compound & space group & system & theory & shear modulus of elasticity [GPa] & Young's modulus E [GPa] & expt. \\
\hline
CsCu2Sb2 & C2/m & no spin & r2SCAN & 13.8 & 36.1 & - \\
Mg$_8$Pd & I4/mmm & - & r2SCAN & 24 & 61 & - \\
CaMgSi (calcium magnesium silicide) & Pnma & - & r2SCAN & 44 & 104 & - \\
Ag2SiTe3 & Imm2 & - & r2SCAN+rVV10 & 13 & 36 & - \\
Mg3(BO3)F3 & P63/m & - & r2SCAN+rVV10 & 68 & 171 & - \\
Bi$_2$FeGaO$_6$ & R3 & - & r2SCAN & 35 & 94 & - \\
Cu$_2$InAlS$_4$ & I$\bar{4}$ & - & r2SCAN & 32 & 84 & - \\
La$_2$Cu$_6$P$_5$ & I4/mmm & - & r2SCAN & 43 & 113 & - \\
Ba$_3$P$_6$O$_6$N$_8$ & P$\bar{3}$ & - & r2SCAN & 58 & 146 & - \\
SnP$_2$Se$_6$ & R3 & - & r2SCAN & 11 & 26 & - \\
Ca$_2$ZrTiSi$_2$O$_{10}$ & P$\bar{1}$ & - & r2SCAN & 71 & 180 & - \\
HfCuGa & P6$_3$/mmc & - & r2SCAN & 80 & 202 & - \\
Ti$_2$CdC MAX phase & - & - & PBEsol & 63 & 162 & - \\
half-Heusler ScNiBi & F-43m & - & r2SCAN+rVV10 & 63 & 157 & - \\
Sn$_4$S$_5$ & I4/m & - & r2SCAN & 21 & 55 & - \\
Sr3(BO3)P & P63/mmc & - & r2SCAN & 41 & 101 & - \\
Ge$_3$Te$_4$ & R$\bar{3}$m & - & r2SCAN & 4 & 12 & - \\
FeGe$_3$ & Cmce & - & r2SCAN & 66 & 154 & - \\
FeIr$_{10}$B$_3$ & Fm$\bar{3}$m & - & r2SCAN & 81 & 225 & - \\
Ta$_6$Mo$_5$Fe & Immm & - & r2SCAN & 91 & 241 & - \\
ordered PbTe$_{0.5}$S$_{0.5}$ & R$\bar{3}$m & - & r2SCAN & 28 & 71 & - \\
CoAl$_2$O$_4$ (cobalt aluminum oxide) & Fd$\bar{3}$m & - & r2SCAN+U & 100 & 260 & Young's modulus = 285 GPa (ceramic, 298 K, extrapolated to zero porosity) \\
hexagonal titanium diboride & - & - & r2SCAN & 266 & 596 & shear modulus = 237 GPa (ceramic), Young's modulus = 550 GPa (ceramic, sintered) \\
Fe$_2$Si (diiron silicide) & P$\bar{3}$m1 & - & r2SCAN & 149 & 371 & - \\